{"compound": "amorphous Hf2Si2O5N2", "system": "reaction Si-N + HF → Si-F + H-N of one molecule with one Si-N bond, at one 1.7 Å bond picked as typical, with the attacked Si bonded to 2 O and 2 N, and the leaving N to 3 Si at angles of 122° and 123° to the bond", "method": "r2SCAN+rVV10", "remark": "a learned potential made the glass; the attacked bond doesn't fully break; a higher saddle may lie on the way", "zero-point energy correction to the transition-state energy relative to the free gas and the empty glass [eV]": 0.03}
{"compound": "pristine Mo(110)", "system": "MoCl5 adsorbed on a full inhibitor layer of (dimethylamino)trimethylsilane (bound by SiMe3(NMe2) → SiC5H14N* + ½ H2; 2.0 per nm²), less one molecule per cell,, A = 1.54 nm² per cell", "method": "rev-vdW-DF2//r2SCAN+rVV10", "remark": "not checked against measurements", "adsorption energy for molecular (undissociated) adsorption, negative if favourable [eV]": -6.75}
{"compound": "a-SiO2 (4.1 OH/nm²)", "system": "band of the symmetric N-C stretch of CH3 bonded to N (mixed with the rock of CH3 bonded to N; one mode per cell) at the reacting site after the step O-H* + SiMe3(NMe2) → O-SiMe2(NMe2)* + CH4, in-plane cell area of 1.5 nm²", "method": "r2SCAN+rVV10", "remark": "one small patch, and a learned potential made the glass; noisy force constants; the product may have lower forms", "Cartesian force constant of the bonded pair projected onto the bond axis [eV/Å²]": 18.3, "fraction of the band's vibrational character from the assigned motion [%]": 47}
{"compound": "solid Ti(C5H4SiMe3)(C7H7) (C5H4SiMe3 has SMILES C[Si](C)(C)c1cc[cH-]c1, C7H7 has SMILES C1=CC=C[CH-]C=C1)", "system": "molecular crystal, space group P21/c, 4 formula units per primitive cell, hypothetical packing copied from the Zr analogue", "method": "rev-vdW-DF2", "density ρ [g/cm^3]": 1.325, "unit-cell length along the unique axis [Å]": 10.934, "lowest zone-centre optical phonon wavenumber [1/cm]": 22}
{"compound": "gas-phase dissociative ionization e⁻ + SnHMe → SnMe⁺ + H + 2 e⁻", "method": "B2GP-PLYP-D3(BJ)//ωB97X-D3(BJ)", "remark": "not checked against measurements", "thermodynamic threshold energy at 0 K [eV]": 9.22}
{"compound": "reaction Ir(CH2CHCHCH2)(Cp)* → Ir(Cp)* + CH2CHCHCH2* on Ir(111)", "method": "rev-vdW-DF2", "remark": "this method missed its lab check; only an estimate, as no saddle converged", "forward activation barrier from the adsorbed reactant [eV]": 0.51, "transition-state energy relative to the gas-phase reactant [eV]": -0.51}
{"compound": "a-InZnO (In:Zn = 1:1)", "system": "O atom (bonded to 1 In and 3 Zn; 3.16 Å from the defect) at an O vacancy (charge +2; the missing O was bonded to 3 In and 1 Zn; nearest metals Zn at 2.1 Å, In at 2.2 Å, In at 2.5 Å, In at 2.7 Å and Zn at 3.4 Å)", "method": "r²SCAN", "remark": "not checked against measurements; a learned potential made the glass; without the cell's charged background, about 0.2 eV higher per unit of positive charge; with the core hole its sign may differ", "initial-state contribution to the O 1s binding energy shift from the average over O atoms in the defect-free film [eV]": 0.09, "initial-state ΔBE(O 1s) vs. the same atom without the defect [eV]": 0.08}
{"compound": "reaction Ru(EtCp)* + O* → Ru(cyclo[C(CHCH3)CHCHCHCH])* + OH* on Ru(0001)", "method": "RPBE//rev-vdW-DF2", "remark": "the barrier may be too low, as DFT didn't follow the whole path; the top lies below the separated reactants or products", "activation energy relative to the separately adsorbed reactants [eV]": 1.49}